{"formula": "pristine Pt(111)", "case": "inhibitor layer of bis(dimethylamino)dimethylsilane (bound by SiMe2(NMe2)2 → SiC6H17N2* + ½ H2), 1.67 nm² surface unit cell", "xc": "rev-vdW-DF2//r2SCAN+rVV10", "remark": "r2SCAN+rVV10 missed its lab check on layers' densities and losses; another form might fill its gaps", "reaction energy per added molecule (from 0.6 to 1.2 per nm²) [eV]": -0.97, "reaction energy per added molecule (from 1.2 to 1.8 per nm²) [eV]": -0.33}
{"formula": "bare Cu(111)", "case": "inhibitor layer of (diethylamino)trimethylsilane (bound by SiMe3(NEt2) → SiC7H18N* + ½ H2), 1.48 nm² cell", "xc": "RPBE//r2SCAN+rVV10", "remark": "r2SCAN+rVV10 missed its lab check on layers' densities and losses; this layer may not form", "reaction energy per added molecule (from 0 to 0.7 per nm²) [eV]": 1.19}
{"formula": "clean cobalt (0001) surface", "case": "ordered monolayer of the carboxylic acid C3H6O2 (R-COOH → RCOO* + ½ H2, R = ethyl)", "xc": "optB88-vdW on rev-vdW-DF2 geometries", "remark": "not checked against measurements; a small difference, which magnifies errors", "reaction energy per added molecule (on going from 3.81 to 4.76 per nm², negative if favourable) [eV]": -1.6, "reaction energy per added molecule (on going from 4.76 to 5.44 per nm², negative if favourable) [eV]": -0.6}
{"formula": "amorphous Si3N4 surface with 4.3 F atoms and 4.3 NH groups per nm²", "case": "inhibitor layer of aniline (bound by aniline → C6H6N* + H*, opening a bond of the surface), 1.16 nm² surface unit cell", "xc": "optB88-vdW//r2SCAN+rVV10", "remark": "r2SCAN+rVV10 missed its lab check on layers' densities and losses; one patch of a glass that a learned potential made; the slab has a lower form; this layer may not form", "reaction energy per added molecule (from 0 to 0.9 per nm²) [eV]": -1.51, "reaction energy per added molecule (from 0.9 to 1.7 per nm²) [eV]": -1.35, "reaction energy per added molecule (from 1.7 to 2.6 per nm²) [eV]": -1.25, "reaction energy per added molecule (from 2.6 to 3.4 per nm²) [eV]": -1.13, "reaction energy per added molecule (from 3.4 to 4.3 per nm²) [eV]": -0.67}
{"formula": "(0001) face of ruthenium with atomic oxygen adsorbed in one of every four hcp hollows (2×2 periodicity)", "case": "inhibitor layer of (dimethylamino)trimethylsilane (bound by SiMe3(NMe2) → SiC3H9* + C2H6N*), 1.76 nm² surface unit cell", "xc": "r2SCAN+rVV10", "remark": "this method missed its lab check on layers' densities and losses", "reaction energy per added molecule (from 0 to 0.6 per nm²) [eV]": -2.33, "reaction energy per added molecule (from 0.6 to 1.1 per nm²) [eV]": -2.13, "reaction energy per added molecule (from 1.1 to 1.7 per nm²) [eV]": -1.27}
{"formula": "methylated a-SiO2 slab modeling SiOCH, bearing 2.8 Si-CH3 groups and 1.4 OH groups per nm²", "case": "inhibitor layer of chlorotrimethylsilane (bound by SiMe3Cl + H* → SiC3H9* + HCl), 1.45 nm² surface unit cell", "xc": "ωB97M-V//r2SCAN+rVV10", "remark": "r2SCAN+rVV10 missed its lab check on layers' densities and losses; another form might fill its gaps; one patch of a glass that a learned potential made; the slab may have a lower form; this layer may not form", "reaction energy per added molecule (from 0 to 0.7 per nm²) [eV]": -0.35, "reaction energy per added molecule (from 0.7 to 1.4 per nm²) [eV]": 0.81}
{"formula": "H-capped germanium (100)-(2×1) surface, one H on each atom of the dimers", "case": "inhibitor layer of (dimethylamino)trimethylsilane (bound by SiMe3(NMe2) + H* → SiC3H9* + C2H7N), 1.28 nm² surface unit cell", "xc": "r2SCAN+rVV10", "remark": "this method missed its lab check on layers' densities and losses; the full layer is unfavourable at 200 °C and 100 Pa; this layer may not form", "reaction energy per added molecule (from 2.3 to 3.1 per nm²) [eV]": 0.36, "reaction energy per added molecule (from 3.1 to 3.9 per nm²) [eV]": 2.55}
{"formula": "clean molybdenum (110) surface", "case": "ordered monolayer of the phosphonic acid C10H6F17O3P (R-PO(OH)2 → RPO3* + H2, R = 1H,1H,2H,2H-perfluorodecyl)", "xc": "optB88-vdW on rev-vdW-DF2 geometries", "remark": "not checked against measurements; a small difference, which magnifies errors", "reaction energy per added molecule (on going from 2.38 to 2.86 per nm², negative if favourable) [eV]": -5.0, "reaction energy per added molecule (on going from 2.86 to 3.58 per nm², negative if favourable) [eV]": -4.8}